r2SCAN meta-GGA predicts that CuBe2GaSe4 (copper beryllium gallium selenide) (I-42m, tetragonal) has an aa component of the lattice thermal conductivity tensor at 300 K (BTE with r2SCAN force constants) of 17.82 W/m·K, a r2SCAN lattice thermal conductivity κL in the b direction at 300 K from the phonon Boltzmann equation of 17.82 W/m·K, a phonon thermal conductivity along the c axis at 300 K from r2SCAN Boltzmann transport calculations of 15.25 W/m·K, a cutoff MFP giving half of the total lattice thermal conductivity at 300 K by the BTE with the r2SCAN meta-GGA of 177.7 nm, an isotopically pure average lattice thermal conductivity at 300 K (r2SCAN, BTE) of 17.69 W/m·K and a τ_4ph⁻¹/τ_tot⁻¹ for heat-carrying modes (r2SCAN-BTE, T = 300 K) of 9.3 %.

r2SCAN meta-GGA predicts that InGaAl2Bi3As (Pmm2, orthorhombic) has an E_f of -0.1 eV atom⁻¹.

r2SCAN meta-GGA predicts that a (001)-oriented surface of MgGa2O4 (magnesium gallium oxide) (Pnma, orthorhombic) has an ionization energy of 7.1 eV.

r2SCAN meta-GGA gives Nb4VBeZn2 intermetallic (I4/mcm, tetragonal) a net spin moment of 0.0 μ_B/atom.

r2SCAN meta-GGA predicts that a (111)-oriented surface of Tm4As3S3 (P4mm, tetragonal) has a surface energy γ of 0.8 J/m².

HSE06 hybrid DFT predicts that Cs2HgCd2Te3S (C2, monoclinic) has a calculated minimum vertical gap between the valence and conduction bands of 2.22 eV and a calculated band gap with SOC of 2.01 eV.

HSE06 hybrid DFT gives La3BiThO4Te (P4/nmm, tetragonal) a calculated band gap of 0.9 eV.

HSE06 hybrid DFT predicts that NaDyF4 (sodium dysprosium fluoride) (Pnma, orthorhombic) (remark: 4f levels left out) has a calculated minimum vertical gap between the valence and conduction bands of 9.76 eV.